Calculated properties

1. monoclinic AgGa6Al5 in C2/m: DFT (r2SCAN) n(Ag 4d) per atom summed over filled states 9.7, band center ε_4d − EF of occupied Ag states -5.60 eV, n(Ga 4s) per atom summed over filled states 1.2, band center ε_4s − EF of occupied Ga states -6.03 eV, n(Ga 4p) per atom summed over filled states 2.1, band center ε_4p − EF of occupied Ga states -4.02 eV
2. hexagonal La2PdAuGe2 in P-6m2: DFT (r2SCAN) atomic volume 23.7 A^3/atom
3. La6RuGa2 in P-62m: DFT (r2SCAN) atomic volume 29.1 A^3/atom
4. monoclinic LaSnTe3 in C2/m: r2SCAN+rVV10 K0 34 GPa
5. orthorhombic TiMo in Imma: DFT (r2SCAN) interband ε2 at 0.5 eV 116, interband ε2 at 0.75 eV 49, interband ε2 at 1 eV 34, interband ε2 at 1.25 eV 26, interband ε2 at 1.5 eV 23, interband ε2 at 2 eV 28
6. LaPd2ZnAl in I-4m2: DFT (r2SCAN) La-5d N(EF) per eV per La atom 0.75, La-4f N(EF) per eV per La atom 0.11, Pd-4d N(EF) per eV per Pd atom 0.18, Zn-3d N(EF) per eV per Zn atom 0.008, Al-3p N(EF) per eV per Al atom 0.62
7. monoclinic ordered Sc3SbTe0.5Se1.5 in C2/m: DFT (r2SCAN) atomic volume 22.8 A^3/atom
8. hexagonal zinc sulfide in P6_3mc: DFT (r2SCAN) density-of-states mass of conduction electrons 0.20 mₑ, effective DOS Nc (T = 300 K) 2.2e+18 cm⁻³, gap to the next-higher conduction band 0.00 eV, effective mass of holes 1.3 mₑ, hole density-of-states effective mass 2.0 mₑ, valence band effective density of states Nv at 300 K 7.2e+19 cm⁻³; vs lab value: ZnS (phase not stated): hole mass = 0.59 m_e
9. monoclinic lithium azide in C2/m: hybrid DFT (HSE06) theoretical direct band gap 5.52 eV, theoretical electronic band gap Eg with SOC included 5.02 eV
10. Zr2CuAl3 in R-3m: DFT (r2SCAN) atomic volume 16.9 A^3/atom
11. monoclinic Nb3TeS in P2_1/m: DFT (r2SCAN) Vzz at the Te nucleus 8.62 ×10²¹ V/m², Te quadrupolar asymmetry parameter ηQ 0.77, Vzz at the S nucleus 1.33 ×10²¹ V/m², S quadrupolar asymmetry parameter ηQ 0.60, S quadrupolar coupling constant CQ (absolute value) 2.23 MHz, frequency of the uppermost S NQR line 1.18 MHz
12. Sc2O3 in R-3c: DFT (r2SCAN) heat of formation -3.82 eV per atom; vs lab value: Sc2O3 (Ia-3): formation enthalpy = -1918.8 kJ/mol (298 K)